First-principles data

1. HfZrNb4N2 (P21/m), 2 + 2 superlattice: r2SCAN+SOC (remark: doubtful: it includes the strain energy of another functional's geometry) formation energy -0.92 eV/atom
2. TiNbAl2 (P4/mmm), 2 + 2 superlattice: PBEsol formation energy -0.36 eV/atom
3. V2MnAl (P42/mmc, no. 131): r2SCAN formation energy -0.13 eV/atom
4. L12 TiPt3 (Pm-3m): rev-vdW-DF2 formation energy -0.86 eV/atom
5. ZrTiMn2Co2 (P-4m2), 2 + 2 superlattice: WC (remark: doubtful: it includes the strain energy of another functional's geometry) formation energy -0.28 eV/atom
6. YScAu2Cd2 (P4mm, no. 99), 2 + 2 superlattice: PBEsol formation energy -0.54 eV/atom
7. MoNi3Cu4 (P-4m2): r2SCAN formation energy 0.17 eV/atom
8. Zr3CuAuIn (Pmma, no. 51), 2 + 2 superlattice: BEEF-vdW formation energy -0.27 eV/atom
9. Sc3InSe6 (R3, no. 146): rSCAN (remark: doubtful: it includes the strain energy of another functional's geometry) formation energy -1.60 eV/atom
10. LaYCd6 (P4/mmm), 3 + 3 superlattice: PET-OMAD-S (machine-learned potential) formation energy -0.28 eV/atom
11. MgCN2 (R-3m, no. 166): RPA@r2SCAN formation energy -0.67 eV/atom; vs expt.: formation enthalpy -60.3 kcal/mol (298 K)
12. LiMgIr4Sn4 (P21/m, no. 11), 2 + 2 superlattice: MACE-MPA-0 (machine-learned potential) formation energy -0.31 eV/atom